Simulation summary

Calculations on CrN2 (space group P-6m2) with BEEF-vdW (remark: without LO-TO splitting) yield a maximum zone-center phonon frequency (no LO-TO splitting) of 1114 cm^-1. With PET-OMat-S (machine-learned potential), we obtain for orthorhombic HfRuNiZn (space group Pmmm) an atomic volume of 15 Å^3/atom. With HSE06 hybrid DFT, we obtain for Sc4Al3 (space group P6/mmm) (remark: without LO-TO splitting) a maximum zone-center phonon frequency (no LO-TO splitting) of 381 cm^-1. Calculations on tetragonal TiPtZn (space group P4/nmm) with HSE06 hybrid DFT (remark: without LO-TO splitting) yield a maximum zone-center phonon frequency (no LO-TO splitting) of 286 cm^-1. Calculations on cubic Mn8N (space group Fm-3m) with DFT (PBEsol) (remark: doubtful) yield a minimum optical phonon frequency ω_min at the Γ point (imaginary modes negative) of 117.9 cm^-1. With r2SCAN+rVV10, we obtain for tetragonal ScGeSb (space group P4/nmm) an electronic density of states near the Fermi level (within about 0.2 eV) of 0.587 states/eV per atom. With LAK, we obtain for rhombohedral chromium(III) fluoride (CrF3) (space group R-3c) a net magnetization of 0.8 Bohr magnetons per atom. With DFT (PBEsol), we obtain for orthorhombic TiRuPdPt (space group Pmmm) a bulk modulus B of 253 GPa. Calculations on monoclinic Cs2KCo3Se6 (space group C2/m) with PBEsol+U (remark: doubtful) yield an electron effective mass m* of 0.35 mₑ. With HSE06 hybrid DFT, we obtain for cubic MoIrGe (space group F-43m) a calculated energy band gap of 0.0 eV. Calculations on rhombohedral scandium iodide (ScI3) (space group R-3) (+1.5% biaxial strain in the (0001) plane) with r2SCAN+D3(BJ) yield a lattice constant a of 7.298 angstrom, a unit-cell parameter c of 20.40 angstrom, a calculated density of 4.507 g/cc, a mean nearest-neighbour distance of 2.891 angstrom, a min. I–1NN distance of 2.891 angstrom and a longest center-to-vertex distance in the I coordination polyhedron of 2.892 angstrom. Experiment gives unstrained ScI3 (BiI3 type, R-3) a = 7.135, c = 20.36 Å. Experiment gives unstrained ScI3 (R-3) a density of 4.65 g/cm³. With DFT (PBEsol), we obtain for orthorhombic dicalcium cuprate (Ca2CuO3) (space group Immm) (+1% biaxial strain in the (100) plane) an electronic density of states near the Fermi level (within about 0.2 eV) of 0.118 states/eV per atom, an E_strained − E_unstrained of 2.773 meV per atom and a mean in-plane stress σ∥ (positive = tensile) of 3.579 GPa. With PET-OMat-S (machine-learned potential), we obtain for hexagonal Mg3Rh2PtIn3 (space group P-62m) a formation energy from the elements of -0.5 eV per atom. Calculations on Sn2As2Te5 (space group P-3m1) (+2% biaxial strain in the (0001) plane, other dimensions held) with r2SCAN+rVV10 (remark: doubtful; without LO-TO splitting) yield a maximum zone-center phonon frequency (no LO-TO splitting) of 172 cm^-1. With HSE06 hybrid DFT, we obtain for tetragonal Al4Pb (space group I4/m) an electronic density of states near the Fermi level (within about 0.2 eV) of 0.392 states/eV per atom. Calculations on tetragonal YScOSe2 (space group P4/nmm) with HSE06 hybrid DFT yield an atomic volume of 21 Å^3/atom.